1. LaYPd2 [P4/mmm], neutral V_La, vs. pure elements, 32 atoms/cell: MACE-MPA-0 (machine-learned potential) formation enthalpy 1.26 eV
2. Hg3Zn2Se2Te3 [Cm], neutral Te vacancy (site 3 of 3), 30-atom cell, from the pure elements: r2SCAN-L (remark: doubtful: it includes the strain energy of another functional's geometry) formation enthalpy 1.03 eV
3. A15 V3Ge, neutral Vac_Ge, V-rich environment, 32 atoms per supercell: r2SCAN+SOC (remark: doubtful: it includes the strain energy of another functional's geometry) formation enthalpy 3.49 eV
4. CaRh3Sn2 [P6mm], neutral V_Ca, vs. pure elements, 36 atoms/cell: PET-MAD-S 1.6 (machine-learned potential) (remark: doubtful) formation enthalpy 3.67 eV
5. AuCu3 [P6_3/mmc], neutral V_Cu, Au-rich environment, 24 atoms per supercell: hybrid DFT (HSE06) (remark: doubtful: it includes the strain energy of another functional's geometry) formation enthalpy 0.64 eV
6. ordered Si0.5Ge0.3125Sn0.1875 [P1], neutral V_Ge (site 2 of 5), vs. pure elements, 32 atoms/cell: SevenNet-0 (machine-learned potential) formation enthalpy 1.50 eV
7. In8Te3Se4S [Pm], neutral S-on-Te antisite (site 1 of 3), 32-atom cell, from the pure elements: r2SCAN+D3(BJ)-ATM formation enthalpy -0.56 eV
8. TiCu7Al5 [C2], neutral Al vacancy (next to 6 Al, 7 Cu and 1 Ti), 26-atom cell, from the pure elements: DFT (r2SCAN) formation enthalpy 2.18 eV
9. CrNbCN [R3m], neutral Cr_Nb, vs. pure elements, 28 atoms/cell: OFR2 (remark: doubtful: it includes the strain energy of another functional's geometry) formation enthalpy 1.81 eV
10. In3Ga3P2As4 [P3m1], neutral P_Ga (site 3 of 3), vs. pure elements, 48 atoms/cell: vdW-DF3-opt2 (remark: doubtful: it includes the strain energy of another functional's geometry) formation enthalpy 1.76 eV
11. CdZn3Sn2O8 [R-3m], neutral Cd_Sn, vs. pure elements, 28 atoms/cell: r2SCAN+D3(BJ) formation enthalpy 4.37 eV
12. RhAu2Zn3 [P4/mmm], neutral Au_Rh, vs. pure elements, 24 atoms/cell: DFT (r2SCAN) formation enthalpy 0.67 eV